Computed values

Formula	Space group	System	Method	Remark	Result
W3V	Immm	-	HSEsol+SOC	-	density of states N(E) averaged over approximately E_F ± 0.2 eV 0.285 states/eV per atom; average Fermi velocity 8.122 10⁵ m/s
ordered Si0.5Sn0.5	P-6m2	(0001) in-plane biaxial strain of -0.8%	DFT-LDA	-	cell volume per atom 25.8 Å3/atom
AuInTeSe	P1	-	PET-OMAD-S (machine-learned potential)	-	Voigt–Reuss–Hill shear modulus 11.30 GPa; Young's modulus E in the Hill approximation 29.53 GPa; highest Gamma-point phonon wavenumber of the calculated cell 219.2 1/cm; alloy formation enthalpy from the P1 parent compounds AuInTe2 and AuInSe2 7.264 meV/atom; ν_H 0.307; longitudinal sound speed in the polycrystalline material 2.281 km s⁻¹
ScInO3	R32	-	r2SCAN meta-GGA	-	calculated minimum direct band gap 3.764 eV
CSi3	Cm	-	HSE06 hybrid DFT	-	density of states N(E) averaged over approximately E_F ± 0.2 eV 0.040 states/eV per atom
RuLa2Se	R-3m	-	r2SCAN meta-GGA	-	calculated E_gap 0.00 eV
Zr2PdN	R3m	on the lattice of Ti2PdN	HSE06 hybrid DFT	-	density of states N(E) averaged over approximately E_F ± 0.2 eV 0.289 states/eV per atom; average Fermi velocity 5.450 10⁵ m/s
Hf2RuSi2	Immm	-	DFT (PBEsol)	without LO-TO splitting	highest optical phonon frequency at Γ 464 1/cm
InCuAuPd	Pmmm	-	r2SCAN meta-GGA	-	EPC constant λ 0.391; electron MFP at 300 K 12.25 nm
TaMoSi2P2	P4mm	-	AM05	-	density of states N(E) averaged over approximately E_F ± 0.2 eV 0.352 states/eV per atom
K2TeS2	Cmc21	-	r2SCAN meta-GGA	-	cell volume per atom 29.7 Å3/atom
ZnCuAgSiTe2Se2	P1	-	r²SCAN+D4	-	cell volume per atom 25.0 Å3/atom